First-principles data

Calculations on Hf4N3 in C2/m with PET-MAD-S 1.6 (machine-learned potential) yield an E_f of -1.68 eV atom⁻¹. Calculations on Cu6TaVTe8 in P-4m2 (+3% biaxial strain in the (110) plane, other dimensions held) with HSE yield a computed bandgap of 1.49 eV. Calculations on PtNb2Se6 in C2/m (+0.8% (010) biaxial strain) with r²SCAN+D3(BJ) yield a maximum distance from Se to its first-shell neighbors of 2.753 angstrom and an out-of-plane strain normal to (010) of -0.225 %. With HSE06+D3, we obtain for carbon dioxide-III in Cmce (at 8 GPa) a computed minimum vertical band gap of 9.244 eV and a directional harmonic mean hole mass ⟨1/mh*⟩⁻¹ of 1.909 mₑ. With PBEsol+DMFT, we obtain for Fe4Co5 in I4/mmm a computed bandgap of 0.00 eV. Calculations on orthorhombic lanthanum titanium trioxide in Pnma (-1.6% axial strain in the [001] direction) with GGA-PBEsol yield a computed bandgap of 0.00 eV. In experiments on unstrained LaTiO3 (orthorhombic perovskite, Pnma), the band gap is 0.2 eV (Mott gap). Calculations on BaCuCrF6 in C2 with MS2 yield a total magnetic moment per atom of 0.33 μB per atom. With GGA-PBEsol, we obtain for Zr2Fe2GeSb in I-42d (AFM, alternating (001) planes) a total magnetic moment per atom of 0.00 μB per atom. Calculations on V2WC2 in Cmc21 with LDA yield an average DOS within approximately ±0.2 eV of the Fermi level of 0.553 states/eV per atom. With LDA, we obtain for Ca2Pb4Se3S3 in P2/m an effective mass of electrons of 0.19 mₑ. Calculations on Cu5Sn in Cmmm (at 8 GPa) with GAM yield an average DOS within approximately ±0.2 eV of the Fermi level of 0.271 states/eV per atom. Calculations on LiSr2AuO4 in P4/mmm with mBJ yield an effective mass of electrons of 1.31 mₑ.